Formula; Case; Theory; Remark; Result
a free-standing (100) film of 6 cation layers cut from body-centred tetragonal (P42/mnm) ZnO; indexed on a 5.5 × 5.5 × 3.3 Å cell, bare; r²SCAN+rVV10; "not checked against measurements; the k-mesh can miss a band edge"; electron affinity (from the bulk band edge, mean of both faces) 4.92 eV
vacuum-separated ZrO2 (111) slab containing 5 cation planes and constructed from the nonpolar orthorhombic structure (space group Pbcn); indexed in a 5.0 × 5.6 × 5.2 Å basis, double-sided H2O adsorption, 2 per side per 48 Å² cell; one-shot HSE06 on r²SCAN+rVV10 orbitals and geometries; "not checked against measurements; the Pbcn crystal isn't quite a minimum; it may have no barrier to the lower form; sensitive to the arrangement of H; only metastable; the k-mesh can miss a band edge"; electron affinity (from the bulk band edge, mean of both faces) 2.02 eV
freestanding Hf0.5Zr0.5O2 membrane with (100) faces and 6 cation layers, derived from the polar oIII polymorph (Pca2_1); polar axis [001], Hf planes alternating with Zr planes, NH-for-O substitution at a coverage of 1 per 26 Å² on each surface; HSE06 on r²SCAN+rVV10 geometries; "not checked against measurements; sensitive to the arrangement of H; the k-mesh can miss a band edge"; "electron affinity (from the bulk band edge, polarization's positive face) 1.84 eV; electron affinity (from the bulk band edge, polarization's negative face) 2.06 eV"
6-cation-layer rutile (P42/mnm) GeO2(001) slab in vacuum; nothing adsorbed on either face; HSE06 on r²SCAN+rVV10 geometries; "not checked against measurements; the k-mesh can miss a band edge"; electron affinity (from the bulk band edge, mean of both faces) 4.44 eV
unsupported ultrathin film of alpha-phase Ga2O3 (corundum, R-3c) consisting of 3 cation layers parallel to (11-20); indices based on a 5.0 × 5.0 × 13.4 Å unit cell, bare surfaces; one-shot HSE06 on r²SCAN+rVV10 orbitals and geometries; "not checked against measurements; it may have no barrier to the lower form; only metastable; the k-mesh can miss a band edge"; electron affinity (from the bulk band edge, mean of both faces) 4.88 eV
unsupported (112) nanosheet comprising 3 cationic layers of t-HfO2 (P42/nmc); Miller indices referred to a 3.6 × 3.6 × 5.2 Å cell, clean surface, symmetry-constrained; r²SCAN+rVV10; "not checked against measurements; keeps its phase only while its symmetry is held; the k-mesh can miss a band edge"; electron affinity (from the bulk band edge, mean of both faces) 1.44 eV
substrate-free cubic CeO2 film (Fm-3m fluorite phase, (110) orientation, 7 cation layers); nothing adsorbed on either face; one-shot HSE06 on r²SCAN+rVV10 orbitals and geometries; "not checked against measurements; one-shot gaps come out too wide in this compound; the k-mesh can miss a band edge"; "electron affinity (mean of both faces) 1.60 eV; calculated band gap (counting any surface states) 4.05 eV"
4-cation-layer rutile (P42/mnm) SnO2(110) slab in vacuum; biaxially strained by -2%, no adsorbates; one-shot HSE06 on r²SCAN+rVV10 orbitals and geometries; "not checked against measurements; a one-shot gap may be too wide; the k-mesh can miss a band edge"; electron affinity (from the bulk band edge, mean of both faces) 6.22 eV
6-cation-layer rutile (P42/mnm) TiO2(101) slab in vacuum; nothing adsorbed on either face; r²SCAN+rVV10; "not checked against measurements; the k-mesh can miss a band edge"; electron affinity (from the bulk band edge, mean of both faces) 4.70 eV
free-standing wz-GaN(11-20) (bulk space group P6_3mc, thickness of 11 cation layers); nothing adsorbed on either face; one-shot HSE06 on r²SCAN+rVV10 orbitals and geometries; "not checked against measurements; the k-mesh can miss a band edge"; electron affinity (from the bulk band edge, mean of both faces) 3.48 eV
free-standing wz-AlN(11-20) (bulk space group P6_3mc, thickness of 10 cation layers); surface loading of 3 H2O for every 27 Å² of each face; one-shot HSE06 on r²SCAN+rVV10 orbitals and geometries; "not checked against measurements; sensitive to the arrangement of H; the k-mesh can miss a band edge"; electron affinity (from the bulk band edge, mean of both faces) 1.17 eV